Simulation summary

* U$_{2}$Co$_{2}$In (P4/mbm): r2SCAN magnitude of the In quadrupole coupling constant 149 MHz, frequency of the uppermost In NQR line 24.9 MHz
* VGe$_{2}$ (I4/mmm): r2SCAN magnitude of the Ge quadrupole coupling constant 2.28 MHz, frequency of the uppermost Ge NQR line 0.380 MHz
* MgZnTe$_{2}$ (P3m1): r2SCAN+rVV10 magnitude of the Zn quadrupole coupling constant 1.09 MHz, frequency of the uppermost Zn NQR line 0.326 MHz
* TiTa$_{2}$B$_{4}$ (Immm): r2SCAN magnitude of the Ta quadrupole coupling constant 545 MHz, frequency of the uppermost Ta NQR line 109 MHz
* Cs$_{2}$CuAmCl$_{6}$ (Fm$\bar{3}$m): r2SCAN+rVV10 magnitude of the Cu quadrupole coupling constant 2.50 MHz, frequency of the uppermost Cu NQR line 1.25 MHz, electric field gradient V$_{zz}$ at Cl 6.93 ×10²¹ V/m², asymmetry parameter η of the Cl EFG tensor 0.04, magnitude of the Cl quadrupole coupling constant 13.7 MHz, frequency of the uppermost Cl NQR line 6.85 MHz
* La2ZnVO6 (P21/c): r2SCAN+U magnitude of the Zn quadrupole coupling constant 4.28 MHz, frequency of the uppermost Zn NQR line 1.26 MHz, electric field gradient V$_{zz}$ at V 5.34 ×10²¹ V/m², asymmetry parameter η of the V EFG tensor 0.17, magnitude of the V quadrupole coupling constant 6.72 MHz, frequency of the uppermost V NQR line 1.43 MHz
* perite PbBiO$_{2}$Cl: r2SCAN magnitude of the Cl quadrupole coupling constant 0.996 MHz, frequency of the uppermost Cl NQR line 0.500 MHz
* ZrTi5Ga3 (P63/mcm): r2SCAN magnitude of the Ga quadrupole coupling constant 12.6 MHz, frequency of the uppermost Ga NQR line 7.14 MHz
* Ti$_{3}$ZnN (Cmcm): r2SCAN magnitude of the N quadrupole coupling constant 0.168 MHz, frequency of the uppermost N NQR line 0.161 MHz
* K$_{2}$GdCl$_{5}$ (Pnma): r2SCAN+rVV10 magnitude of the Gd quadrupole coupling constant 235 MHz, frequency of the uppermost Gd NQR line 122 MHz
* Ca$_{2}$LaIr$_{9}$ (R$\bar{3}$m): r2SCAN magnitude of the La quadrupole coupling constant 63.2 MHz, frequency of the uppermost La NQR line 13.5 MHz
* Rb$_{2}$NaCeF$_{6}$ (I4/m): r2SCAN+U magnitude of the Na quadrupole coupling constant 0.296 MHz, frequency of the uppermost Na NQR line 0.148 MHz